Simulation summary

MnNiP2S6, 2D sheet, -2% uniaxial strain along the shortest lattice vector | DFT-PBE | computed electronic band gap: 0.15 eV
cubic NaTaO3 in Pm-3m | GW (G0W0 from PBEsol) | computed minimum direct band gap: 4.504 eV [lab value: NaTaO3 (perovskite, Pnma): band gap = 4.0 eV (approximate)]
monoclinic HfTaNbN3 in Cm, no. 8, +3.38% shear deformation between [001] and [010] | DFT-PBE | nearest-neighbor distance averaged over all atoms: 2.195 angstrom | minimum first-shell distance around Hf: 2.201 angstrom | maximum first-shell Hf–neighbour separation r_max: 2.279 angstrom
tetragonal LiNiRhF6 in P42nm, no. 102 | DFT (r2SCAN) | net spin moment: 0.22 Bohr magnetons per atom
tetragonal SnGeSeTe in P4mm, no. 99 | PBE0 (remark: doubtful: the step to a band edge, which was taken from another method's bands, may not hold here) | computed minimum direct band gap: 0.913 eV
tetragonal Cs2HgInBr6 in P4/mmm, no. 123 | SevenNet-l3i5 (machine-learned potential) | heat of formation: -1.22 eV per atom
orthorhombic gold dioxide in Cmcm, no. 63 | PBE+D3(BJ) | volume: 13.9 Å³ per atom
monoclinic LiInBr2I2 in P2/m, no. 10, -1% (100) biaxial strain | PET-OMAD-S+D3(BJ) (machine-learned potential) | strain energy: 0.914 meV per atom | average in-plane normal stress (+ tensile, − compressive): -0.549 GPa
tetragonal tungsten trisulfide in P4/nmm, no. 129 | PET-OMAD-S (machine-learned potential) (remark: doubtful: it relaxed to a cell whose proportions differ from the given one's by over 8%) | G_VRH: 11.55 GPa | modulus of elasticity (Hill average): 29.78 GPa | C11: 86.55 GPa | C12: 57.36 GPa | C13: 8.36 GPa | C33: 10.33 GPa
rhombohedral SnGe9 in R3m, no. 160, -2.4% [1-100] uniaxial strain | DFT-PBEsol | volume: 23.7 Å³ per atom
SnSi2Ge3 in P3m1, +3% biaxial strain in the (0001) plane, other dimensions held | GFN1-xTB (tight binding) | strain energy: 19.31 meV per atom | average in-plane normal stress (+ tensile, − compressive): 3.819 GPa
anatase TiO2 in I41/amd | rigid-ion Morse (force field) | wavenumber of the lowest-lying optical phonon at the Brillouin zone centre (negative if imaginary): 258.1 1/cm
tetragonal BaMnSn2 in I4/mmm, no. 139 | DFT-PBEsol | volume: 29.3 Å³ per atom
BaSrTi2O6 in Fm-3m, -2.4% biaxial strain in the (001) plane | DFT-PBEsol | volume: 11.8 Å³ per atom
tetragonal Hg5S4Te in I-4m2, no. 119 | Stillinger-Weber (force field) (remark: without LO-TO splitting) | maximum zone-center phonon frequency (no LO-TO splitting): 345 1/cm
InSb in Pmmn, -3% uniaxial strain along [010] | rSCAN (remark: doubtful) | mean Fermi velocity ⟨v_F⟩: 11.50 10⁵ m/s
rhombohedral SnGeSi6 in R3m, no. 160, under biaxial strain of +3.6% in the (0001) plane, other dimensions fixed | DFT-PBE (remark: without LO-TO splitting) | maximum zone-center phonon frequency (no LO-TO splitting): 438 1/cm
Be in P63/mmc, +0.8% biaxial strain in the (0001) plane | DFT-PBEsol | lattice strain Δd/d_0 of the (0001) planes: -0.020 %
C14 TiMn2, -2.4% (0001) biaxial strain | DFT-PBEsol | near-Fermi-level density of states (DOS, window half-width ≈ 0.4 eV): 1.283 states/eV per atom | max. atomic spin moment m_s: 0.002 μB
tetragonal Sn2SbTaO6 in I4/m, no. 87 | DFT-PBE | heat of formation: -1.57 eV per atom
orthorhombic PbRu3O8 in Cmmm, no. 65, -0.5% (001) biaxial strain | DFT-PBEsol | computed electronic band gap: 0.00 eV
monoclinic Mo4FeNiB4 in C2/m, no. 12 | DFT-PBEsol | volume: 10.1 Å³ per atom
InGaSe2, 2D sheet, biaxially strained in plane by +1.5% | DFT-PBEsol (remark: without LO-TO splitting) | maximum zone-center phonon frequency (no LO-TO splitting): 266 1/cm
monoclinic Sn3GeSi8 in Cm, no. 8, uniaxial strain ∥ [010]: +2%, transverse dimensions constant | DFT-PBEsol | computed electronic band gap: 0.00 eV
ZnTiO2Cl2 in Pmm2, on the lattice of CdTiO2Cl2 | PBE+D3(BJ) | nearest-neighbor distance averaged over all atoms: 2.110 angstrom | average distance from the Zn site to its 6 nearest neighbors: 2.286 angstrom
TiSn2S6, 2D sheet | DFT-PBEsol | heat of formation: -0.68 eV per atom
hexagonal NbTi2C2Si in P-6m2, no. 187 | DFT (r2SCAN) (remark: doubtful: the average over energy may be far from the value at the Fermi level itself, and can even change the other way) | near-Fermi-level density of states (DOS, window half-width ≈ 0.4 eV): 0.367 states/eV per atom
cubic potassium hexahydridoplatinate in Fm-3m, no. 225 | DFT-PBE | volume: 15.4 Å³ per atom
rutile magnesium fluoride, -2.4% (001) biaxial strain | DFT-PBEsol | strain energy: 8.613 meV per atom | average in-plane normal stress (+ tensile, − compressive): -4.860 GPa
hexagonal RbBa2PCl2 in P-6m2, no. 187, keeping the CsBa2PCl2 lattice | PET-OMat-S (machine-learned potential) (remark: without LO-TO splitting) | maximum zone-center phonon frequency (no LO-TO splitting): 305 1/cm
orthorhombic Co2PtPd2Ni3 in Pmm2, no. 25 | DFT-PBEsol | near-Fermi-level density of states (DOS, window half-width ≈ 0.2 eV): 1.442 states/eV per atom | degree of spin polarisation around E_F: -73.75 % | max. atomic spin moment m_s: 1.870 μB
rhombohedral InGa3Sb4 in R3m, no. 160, under 2 GPa pressure | PET-OMat-S (machine-learned potential) | volume: 30.3 Å³ per atom